* monoclinic hafnium oxide in P2_1/c, #14, Hg substituting for Hf (HgHf), charge -1, spin 1/2, about C1 symmetry, nucleus: Hf with 7 O at 2.01 to 2.32 Å, 4.65 Å from the atom with the most spin: DD-PBE0 on HSE06 geometries net spin on the atom (in its Voronoi cell) 0.003 electrons
* pristine (111) facet of Pt, ordered monolayer of the thiol C11H24OS (R-SH → RS* + ½ H2, R = 11-hydroxyundecyl), packing density 4.28 molecules/nm², 2 per supercell: optB88-vdW on rev-vdW-DF2 geometries (remark: not checked against measurements) reaction energy per molecule (from the uncoated surface and the gas, negative if favourable) -2.81 eV
* rutile GeO2 in P42/mnm, Tc on Ge's site, charge 0, spin 3/2, about D2h symmetry, nucleus: Tc with 6 O at 1.97 to 1.98 Å, part of the defect and with the most spin: r2SCAN on HSE06 geometries (remark: not checked against measurements) quadrupole coupling eQVzz/h of ⁹⁹Tc -16.0 MHz
* reactant complex of the gas-phase reaction Ru(C2H5)Cp(CO)2 + HOSiH2OSiH2OH → Ru(OSiH2OSiH2OH)Cp(CO)2 + C2H6, singlet; path: proton relay through the neighboring OH; second reactant: a molecular model of a pair of neighbouring silanols; surface modeled: silica: ωB97M-V//ωB97X-D3(BJ) (remark: not checked against measurements) enthalpy at 298 K relative to the separated reactants -27.0 kJ/mol
* β-Si3N4(0001) with NH2 and NH coverages of 6.0 and 6.0 nm⁻², etch step (*N)2(*NH)Si(OH) + H2O(g) + NH3(g) → (*N)(*NH)Si(OH)2 + *NH + NH3(g) (H2O breaking the Si-N back bond (to *N), with NH3 as the proton's relay), 1.50 nm² supercell: HSE06-D3(BJ)//r2SCAN+rVV10 with a ωB97M-V cluster correction (remark: r2SCAN+rVV10 missed its lab check on barriers) activation barrier (from the adsorbed state) 2.42 eV, transition-state energy (relative to the separated reactants) 1.55 eV, reverse barrier (from the adsorbed products) 0.90 eV, overall barrier (largest rise from any state to a later one, desorption included) 2.42 eV
* gaseous Mo(CO)5(py)⁺, doublet, cation of: pentacarbonyl(pyridine)molybdenum: ωB97X-D3(BJ) Hirshfeld charge on the Mo atom 0.33 e, least positive Hirshfeld charge on one carbonyl ligand 0.06 e, most positive Hirshfeld charge on one carbonyl ligand 0.07 e, Hirshfeld charge on the pyridine ligand 0.34 e, Hirshfeld spin population on the Mo atom 0.68, lowest Hirshfeld spin population on one carbonyl ligand 0.04
* clean Si(001)-2×1, strained by −1.5% in its plane, neutral As atom on Si's site, 2.29 nm² surface cell: r2SCAN+rVV10 (remark: a carrier lies partly on the slab's underside) Hirshfeld charge of the As atom (in the sixth atomic layer) 0.04 e, Hirshfeld charge of the As atom (in the ninth atomic layer) 0.04 e
* periclase (magnesium oxide), vanadium substituting for Mg, defect charge +1, spin moment 2 μ_B, concentration 1·10²⁰ cm⁻³, neglecting scattering by free electrons and holes: PBEsol (partly with r2SCAN force constants) + T-matrix and Boltzmann transport (remark: the same calculation in r2SCAN missed its lab check on dopants that give free carriers; the defect's scattering is probably a little low; leaves out scattering by the defect's spin or reorientation; sensitive to a small gap between the defect's levels) lattice thermal conductivity at 300 K (free paths limited by boundaries to 20 nm) 18.2 W/(m K), lattice thermal conductivity at 300 K (free paths limited by boundaries to 100 nm) 29.2 W/(m K), lattice thermal conductivity at 300 K (free paths limited by boundaries to 1000 nm) 39.2 W/(m K)
* F-terminated Si0.5Ge0.5(100)-(2×1) with one F per dimer atom, etch step (*Si)GeF3 + *Ge-F → *Si + *Ge + GeF4(g) (GeF4 leaving, with a neighbour's F; once the site has reacted with 2 F2), at the Ge that starts bonded to F at 1.70, F at 1.76, F at 1.76, F at 2.27 and Si at 2.37 Å, whose 2.37 Å bond breaks, 1.22 nm² cell: r2SCAN+rVV10 (remark: its k-points omit Γ, so the gap may be too wide; one random arrangement of the alloy) highest occupied level of the slab (before the step, relative to vacuum) -7.29 eV, lowest unoccupied level of the slab (before the step, relative to vacuum) -5.63 eV
* otherwise uncovered (10-10) surface of GaN, reaction In(CH3)2* + H* → InCH3* + CH4(g) (elimination from an adsorbed fragment; the group's CH3 leaves with the other site's H) at two bonded surface atoms (Ga-H and N-In(CH3)2), surface cell area 1.32 nm²: HSE06-D3(BJ)//r2SCAN+rVV10 (remark: not checked against measurements; the surface rearranged as it relaxed) reaction energy (to the separated products) 0.57 eV, reaction energy (to the adsorbed products, before desorption) 0.26 eV, desorption energy of the gaseous product 0.31 eV
* am-Ga2O3, O atom (bonded to 3 Ga; 2.77 Å from the defect) at an O vacancy with one H 2.1 Å away (charge -1; as H on metal; the missing O was bonded to 3 Ga; the metals nearest to the vacant site are Ga at 1.4 Å, Ga at 1.6 Å, Ga at 2.2 Å, Ga at 3.2 Å and Ga at 3.6 Å): HSE06 on r2SCAN geometries (remark: such values missed their lab check; a learned potential made the glass; metals trap two of the electrons; the sign means little, as η is near 1) quadrupole coupling C_Q of ¹⁷O 5.74 MHz
* HfSiO4 (hafnium silicate) in I4_1/amd, #141, Ti substituting for Hf complexed with Si on the Hf site (TiHf–SiHf), ground-state configuration in each charge state: r2SCAN (remark: the supercell may bias an open shell's anisotropy; not checked against measurements) lowest principal value of the elastic dipole (positive if it expands the crystal) (charge +1, Fermi level at the valence band top) -31.4 eV, middle principal value of the elastic dipole (positive if it expands the crystal) (charge +1, Fermi level at the valence band top) -26.4 eV, highest principal value of the elastic dipole (positive if it expands the crystal) (charge +1, Fermi level at the valence band top) -10.0 eV
* wurtzite aluminum nitride, S substituting for N complexed with C substituting for N (SN–CN), charge +1, spin 1/2, about Cs symmetry, nucleus: Al with 3 N at 1.87 to 1.89 Å and 1 C at 2.03 Å, 2.03 Å from the atom with the most spin: PBEsol on HSE06 geometries quadrupole coupling eQVzz/h of ²⁷Al 7.97 MHz, net spin on the atom (in its Voronoi cell) 0.063 electrons
* H-covered Ge(111) with one adatom bound to each topmost Ge, etch step (*Ge)GeHCl2 + HCl(g) → *GeH + GeHCl3(g) (HCl breaking the last Ge-Ge back bond), 1.25 nm² supercell: HSE06-D3(BJ)//r2SCAN+rVV10 (remark: its k-points omit Γ, so the gap may be too wide) computed gap of the thin slab with its surface states (before the step) 1.82 eV, highest occupied level of the slab (before the step, relative to vacuum) -5.32 eV, lowest unoccupied level of the slab (before the step, relative to vacuum) -3.50 eV, computed gap of the thin slab with its surface states (at the transition state) 1.63 eV, computed gap of the thin slab with its surface states (after the step, with any gaseous product gone) 1.82 eV, highest occupied level of the slab (after the step, with any gaseous product gone, relative to vacuum) -4.87 eV
* SiO2/4H-SiC(11-20) system with nitrogen incorporation, interstitial H (charge -1; 3.5 Å into the amorphous SiO2 from the interface; nearest its centre are H at 0.0 Å, Si at 1.5 Å and O at 2.2 Å) in a stack: PBEsol on HSE06 geometries (remark: atoms' shifts narrowly missed their lab check; one small model of the interface) initial-state Si 2p binding-energy shift caused by the defect (one atom 1.5 Å from the defect's centre) -1.94 eV, initial-state O 1s binding-energy shift caused by the defect (one atom 2.2 Å from the defect's centre) -2.11 eV, initial-state O 1s binding-energy shift caused by the defect (one atom 2.3 Å from the defect's centre) -2.03 eV, initial-state O 1s binding-energy shift caused by the defect (one atom 2.4 Å from the defect's centre) -1.68 eV, initial-state O 1s binding-energy shift caused by the defect (one atom 3.1 Å from the defect's centre) -0.64 eV, initial-state Si 2p binding-energy shift caused by the defect (one atom 3.1 Å from the defect's centre) -1.24 eV
* HfZrO4 in P21, K on Hf's site, an ordered alloy: HSE06 (remark: the host's gap may be too narrow) transition level above valence band (+2/+1) 0.72 eV, transition level below conduction band (+2/+1) 5.01 eV, transition level above valence band (+1/-1) 1.31 eV, transition level below conduction band (+1/-1) 4.43 eV, transition level above valence band (-1/-3) 1.66 eV, transition level below conduction band (-1/-3) 4.08 eV
* aqueous conversion of [Ca(C5H7O2)(OH)(H2O)3] (distorted octahedral, singlet, ligand bound by 2 carbonyl O) to [Ca(C5H7O2)(OH)(H2O)4] (capped trigonal prismatic, singlet, ligand bound by 2 carbonyl O), balanced by liquid water; ligand, in any protonation state: acetylacetonate: PBE0-D3(BJ)/SMD//B3LYP-D4 with no outer waters (remark: not checked against measurements) standard Gibbs energy change at 25 °C 3.5 kJ/mol
* rhombohedral lanthanum aluminate, interstitial H atom complexed with an O vacancy (H_i–V_O), net charge +1 e: r2SCAN (remark: such values missed their lab check, which had only other elements; the H fills the vacancy) initial-state Al 2p binding-energy shift from the perfect crystal (mean over 2 atoms 2.0 Å from the defect's centre) 0.24 eV, initial-state La 3d binding-energy shift from the perfect crystal (one atom 2.6 Å from the defect's centre) 0.22 eV, initial-state La 3d binding-energy shift from the perfect crystal (mean over 2 atoms 2.7 Å from the defect's centre) 0.09 eV, initial-state La 3d binding-energy shift from the perfect crystal (one atom 2.9 Å from the defect's centre) 0.04 eV
* Si(100)-(2×1), with one NH2 and one H on each dimer, and every NH2 on the same side of the row, etch step (*Si)2(*SiH)Si(NH2) + HCl(g) → (*Si)2(*SiH)SiCl + NH3(g) (HCl replacing NH2), 1.18 nm² cell: r2SCAN+rVV10 (remark: a proton is already shared or passed in the adsorbed state) zero-point correction to the adsorption energy before reaction 0.18 eV
* InGaZnO4 (IGZO) in P2/m, #10, Zn vacancy complexed with Al substituting for Ga (VZn–AlGa), ordered cations, spin moment of 1 μB in the +1 charge state and 0 μB in the 0 charge state: r2SCAN (remark: one charge is never the lowest (negative U); the spin is unsure; from an extrapolated curve; such values missed their lab check) relaxation energy (charge +1, from the geometry of charge 0) 0.70 eV, Huang Rhys factor (charge +1, from the geometry of charge 0) 23
* HfO2-covered GaAs(110), Ga atom (bonded to 1 O at 2.04 Å and 3 As at 2.42 to 2.49 Å; 2.4 Å from the defect's centre; 1.1 Å into the GaAs from the interface) at an As dangling bond (backed by three Ga) (charge -1; 0.7 Å into the GaAs from the interface) in a stack: PBEsol ΔSCF on HSE06 geometries (remark: atoms' shifts narrowly missed their lab check; one small model of the interface) core-level Ga 2p binding-energy shift (relative to the same atom without the defect) -0.47 eV, initial-state part of the Ga 2p shift (relative to the same atom without the defect) -0.45 eV, final-state (screening) part of the Ga 2p shift (relative to the same atom without the defect) -0.02 eV
* amorphous In-Ga-Zn-O (In:Ga:Zn = 5:1:6), O atom (bonded to 4 In; 3.20 Å from the defect) at an O vacancy with one H 2.1 Å away (charge -1; as H on metal; the missing O was bonded to 2 In and 2 Zn; the metals nearest to the vacant site are In at 1.4 Å, Zn at 2.2 Å, Zn at 2.6 Å, Zn at 2.7 Å and In at 2.7 Å): HSE06 on r2SCAN geometries (remark: such values missed their lab check; a learned potential made the glass; the structure isn't a minimum in HSE06; it may ionize in a larger cell; metals trap two of the electrons, and in HSE06 such forms are almost never as stable as charge +1) quadrupole coupling C_Q of ¹⁷O 4.38 MHz
* GaP (gallium phosphide) in F-43m, #216, gallium recoil atom, single 14.3 eV recoil event in a 144-atom cell at 0 K, 4-fold P coordination, launched ~3° from [110] and 38° from the vector to a bonded neighbour, initial line of flight passing 0.2 Å from the Ga atom 3.9 Å ahead: RPBE on r2SCAN geometries (remark: not checked against measurements) potential energy over the perfect crystal's (at the trajectory's highest frame) 9.63 eV
* Mo3Si (trimolybdenum silicide) in Pm-3n, #223, Na substituting for Mo (NaMo): RPBE on r2SCAN geometries (remark: not checked against measurements) solution energy (against bulk Na and bulk Mo) 3.45 eV
* densified amorphous SiO2, reaction Si-O + HCl → Si-Cl + H-O of one molecule with one Si-O bond, at one 1.65 Å bond picked for a low product, with the attacked Si bonded to 4 O, and the leaving O to 2 Si at an angle of 123° to the bond: transition-state theory on r2SCAN+rVV10 (remark: not checked against measurements; the glass is a bond-switching model; no tunnelling or back reaction) log10 of the prefactor in s⁻¹ (including the zero-point term, 25 °C) 13.8, log10 of the rate constant in s⁻¹ (once the molecule is beside the bond, 400 °C) 8.6, log10 of the rate per bond in s⁻¹ (in equilibrium with the gas at 1 bar, 400 °C) -2.9, log10 of the prefactor in s⁻¹ (including the zero-point term, 400 °C) 13.2, log10 of the rate constant in s⁻¹ (once the molecule is beside the bond, 900 °C) 10.3, log10 of the rate per bond in s⁻¹ (in equilibrium with the gas at 1 bar, 900 °C) 0.8
* amorphous indium zinc oxide with an atomic In:Zn ratio of 1:5, Zn atom (bonded to 5 O; 2.55 Å from the defect) at interstitial H (charge +1; as a hydroxyl; nearest metals Zn at 2.4 Å, Zn at 2.5 Å, Zn at 2.5 Å, Zn at 2.6 Å and Zn at 2.6 Å): r2SCAN (remark: such values missed their lab check; a learned potential made the glass; includes a lasting rearrangement of the glass) quadrupole coupling C_Q of ⁶⁷Zn 22.2 MHz, field-gradient asymmetry η 0.38
* [Sn(NO3)(H2O)3]⁺(aq) + NO3⁻(aq) ⇌ [Sn(NO3)2(H2O)2](aq) + H2O, ligand, in any protonation state: nitrate: PBE0-D3(BJ)/SMD//B3LYP-D4 with 12 explicit outer waters (remark: the same calculation in ωB97M-V/SMD missed its lab check; the method's mean absolute error on like measurements is 3.3 log units) log10 of the binding constant at 25 °C -4.1
* rutile tin dioxide in P4_2/mnm, #136, Sb substituting for Sn complexed with Ga substituting for Sn (SbSn–GaSn), charge +1, spin 1/2, about Cs symmetry, nucleus: Sn with 6 O at 2.05 to 2.09 Å, 4.72 Å from the atom with the most spin, mean of 2 alike: DD-PBE0 on HSE06 geometries net spin on the atom (in its Voronoi cell) 0.000 electrons
* second saddle point along the reaction coordinate for Ge–O cleavage by HF2⁻ in water (GeO2 modeled as a Ge(OGeH3)(OH)2-OGeH3 cluster), 3 further explicit waters, etchant at 1 mol/L, associative path; at this point: H transfer: B3LYP-D4/C-PCM Ge-O distance (bond to the leaving group) 1.910 Å, magnitude of the imaginary frequency 421 cm-1
* gaseous WH2F4, name: tetrafluorodihydridotungsten: G0W0@ωB97X-D3(BJ)//ωB97X-D3(BJ) (remark: not checked against measurements) binding energy of occupied level 7 (counted from the highest, with levels of like energy grouped) 17.1 eV, binding energy of occupied level 8 (counted from the highest, with levels of like energy grouped) 17.2 eV, binding energy of occupied level 9 (counted from the highest, with levels of like energy grouped) 17.9 eV, binding energy of occupied level 10 (counted from the highest, with levels of like energy grouped) 18.3 eV, binding energy of occupied level 11 (counted from the highest, with levels of like energy grouped) 36.8 eV, binding energy of occupied level 12 (counted from the highest, with levels of like energy grouped) 37.3 eV
* amorphous indium gallium oxide with an atomic In:Ga ratio of 3:1, O atom (bonded to 4 In; 2.98 Å from the defect) at interstitial H (charge -1; as a hydroxyl; nearest metals In at 2.5 Å, Ga at 2.7 Å, In at 2.8 Å, In at 2.8 Å and In at 3.1 Å): LAK on r2SCAN geometries (remark: such values missed their lab check; a learned potential made the glass; metals trap two of the electrons, and in HSE06 such forms are almost never as stable as charge +1) quadrupole coupling C_Q of ¹⁷O 2.48 MHz
* HCHO(ads) → CH2(ads) + O(ads) on acetylacetonate-covered Mo(110) (2.3 ligands/nm²), 1.75 nm² cell, acac: acetylacetonate: harmonic transition-state theory on r2SCAN+rVV10//rev-vdW-DF2 (remark: the same calculation in rev-vdW-DF2 missed its lab check on clean surfaces' barriers; the layer has a lower arrangement that the search missed) log10 of the forward rate constant in s⁻¹ (200 °C) 7.8, log10 of the forward rate constant in s⁻¹ (300 °C) 8.7, log10 of the forward rate constant in s⁻¹ (400 °C) 9.4